Calculated properties

- O vacancy in amorphous In–Zn–O with a cation ratio In:Zn of 1:3, structure 1, 153 atoms per cell: HISS (remark: a learned potential made the glass; not checked against measurements; corrected for the glass's own relaxation) minimax barrier for long-range diffusion starting at the lowest-energy site, charge state +2 1.66 eV
- borophosphosilicate glass with three B and two P to 14 Si (modelled as Si28B6P4O75), reaction P=O + H2 → P(H)-OH of one molecule with one P=O bond, at one 1.45 Å bond picked for a low product, with the attacked P bonded to 4 O, and the double bond's O to 1 P: r2SCAN+rVV10 (remark: the glass is a bond-switching model) zero-point vibrational energy correction for the pre-reactive complex with respect to the separated molecule and glass 0.14 eV, ΔZPE of reaction (vs. free molecule + bare glass) 0.32 eV
- Ge vacancy near the Al2O3/Ge(001) interface, 4.7 Å deep on the Ge side of interface 1, upper Ge(001)/Al2O3, 4-fold Ge-bonded site, Fermi level at the valence-band maximum of Ge, relative to Ge: HISS (remark: one site in one model; not converged with the cell's size; not checked against measurements) E_form(q = +1) 3.72 eV, E_form(q = 0) 3.63 eV, E_form(q = -1) 3.85 eV, E_form(q = -2) 3.87 eV, E_form(q = -3) 4.58 eV
- amorphous oxide with a metal composition of In:Ga:Zn = 1:1:4, O atom (neighbours Ga at 1.83 Å (which has 4 O), Zn at 1.99 Å (4 O), In at 2.08 Å (3 O); 3.24 Å from the defect) at an O vacancy holding one H (charge 0; as H on metal; the missing O was bonded to 1 Ga and 2 Zn; nearest metals Ga at 1.9 Å, Zn at 2.0 Å, Zn at 2.3 Å, In at 2.8 Å and Zn at 3.5 Å): r2SCAN (remark: not checked against measurements; a learned potential made the glass; it may ionize in a larger cell; this form is never the stable one in HSE06) ¹⁷O isotropic hyperfine coupling constant -70.2 MHz, smallest-magnitude principal value of the ¹⁷O hyperfine tensor -58.0 MHz, intermediate-magnitude ¹⁷O A-tensor principal component -58.2 MHz, ¹⁷O hyperfine principal value (largest in magnitude) -94.2 MHz
- wurtzite AlN [#186], Ge-on-Al substitution paired with a vacant N site (Ge_Al–Vac_N), spin state with total moment 1 μB for defect charge -1 and 0 μB for defect charge -2, metastable form of the defect at charge -1: r2SCAN (remark: one charge is never the lowest (negative U); such energies were too low in their lab check) vertical photoluminescence energy for electron capture at charge -1 0.30 eV, vertical optical transition energy for electron ionization at q = -2 2.19 eV, vertical emission energy for radiative capture of a hole by the defect in charge state -2 2.71 eV, optical ionization energy (vertical) for hole detrapping from charge -1 4.61 eV
- amorphous SiO2 with 1.4 free OH per nm², etch step (*O)3Si(OH) + HCl(g) → (*O)2SiCl(OH) + *OH (HCl breaking the Si-O back bond), at the Si that starts bonded to O at 1.62, O at 1.63, O at 1.65 and O at 1.66 Å, whose 1.66 Å bond breaks, 1.45 nm² cell: r2SCAN+rVV10 (remark: one patch of a glass that a learned potential made; one site of one small amorphous model; the surface is metastable, as it has a lower form) Si-Cl distance at the transition state (a bond that the reaction forms) 2.83 Å, O-H distance at the transition state (a bond that the reaction forms) 1.06 Å, scissile Cl–H bond length in the transition structure 1.73 Å, scissile Si–O bond length in the transition structure 1.87 Å
- single F atom inserted into amorphous Ru80P20, averaged over supercells, no ZPE correction: RPBE on rescaled r2SCAN geometries (remark: not checked against measurements; leaves out a cell with no converged saddle; for H in metallic glasses such barriers are mostly above the measured ones; a learned potential made the glass) permeation activation energy EP per atom with respect to F2 gas 1.36 eV
- indium zinc oxide (amorphous, 1 In per 2 Zn), Zn atom (bonded to 4 O; 3.13 Å from the defect) at an O vacancy holding one H (charge +1; as H on metal; the missing O was bonded to 4 Zn; nearest metals Zn at 1.8 Å, Zn at 1.8 Å, Zn at 2.0 Å, Zn at 2.4 Å and Zn at 3.1 Å): HSE06 on r2SCAN geometries (remark: such values missed their lab check; a learned potential made the glass) electric quadrupole interaction constant C_Q(⁶⁷Zn) 15.2 MHz
- Al_Hf defect near the interface between amorphous HfO2 and the amorphous Al2O3 beneath it, interface 2, depth 1.6 Å into a-HfO2, 7 oxygen neighbors: TASK (remark: one site in one model; shallow levels aren't counted; includes a wider rearrangement of the stack) stable charge q between the valence and conduction band edges of a-HfO2 -1 e
- gaseous Ru(OAc)2, name: bis(acetato)ruthenium: G0W0@ωB97X-D3(BJ)//ωB97X-D3(BJ) (remark: not checked against measurements) binding energy of occupied level 7, counted from the highest, with levels of like energy grouped 11.3 eV, binding energy of occupied level 8, counted from the highest, with levels of like energy grouped 11.5 eV, binding energy of occupied level 9, counted from the highest, with levels of like energy grouped 12.1 eV, binding energy of occupied level 10, counted from the highest, with levels of like energy grouped 12.5 eV, binding energy of occupied level 11, counted from the highest, with levels of like energy grouped 12.8 eV, binding energy of occupied level 12, counted from the highest, with levels of like energy grouped 14.2 eV
- hydroxylated monoclinic HfO2(-111), with 2.3 terminal OH and 2.3 bridging OH per nm², surface O atom (bonded to 3 Hf, and to Hf of the adsorbate; 1.2 Å below the adsorbate-free surface's top heavy atom) beside the adsorbed product of the step O-Hf(NEtMe)3* + O → O-Hf(NEtMe)2(NMeCHMe)* + OH (earlier: Hf(NEtMe)4 binds at O-H and loses NEtMe as HNEtMe), coverage 0.76 per nm²: HSE06 ΔSCF on r2SCAN+rVV10 geometries (remark: its lab check passed, but had no case like this; the product may have lower forms) BE(O 1s) relative to E_vac of the surface prior to adsorption (single-line experimental calibration) 535.17 eV, XPS chemical shift of O 1s from the substrate component -0.02 eV
- RuSi (ruthenium silicide) [#221], Sc diffusion via vacancies, Si-site substitutional–vacancy pair, vacancy also on the Si site: r2SCAN (remark: not checked against measurements; activation energies built on it missed their lab check) activation energy for migration in three dimensions 3.44 eV, E_saddle,max (solute hops) − E_min (solute–vacancy pair) 3.44 eV